Simulation summary

formula & case & functional & remark & result \\
\hline
amorphous SiO2 with 4.1 OH per nm² & reaction O-H* + RuCp2 → O-Ru(C5H5)* + CpH (RuCp2 = bis(cyclopentadienyl)ruthenium) at a full inhibitor layer of bis(dimethylamino)dimethylsilane (bound by SiMe2(NMe2)2 + H* → SiC4H12N* + C2H7N; 2.1 per nm²), 1.45 nm² cell & rev-vdW-DF2//r²SCAN+rVV10 & not checked against measurements; one patch of a glass that a learned potential made; the slab has a lower form & reaction energy (from the separated reactants to the adsorbed products) 1.21 eV \\
CF2O* → CFO* + F* on Ru(0001) & - & optB88-vdW//rev-vdW-DF2 & not checked against measurements & reaction energy (each species adsorbed separately) -0.93 eV \\
the reaction CHCCH* + O* → CHCC* + OH* on Mo(321) & - & r²SCAN+rVV10//rev-vdW-DF2 & not checked against measurements & reaction energy (each species adsorbed separately) 0.28 eV \\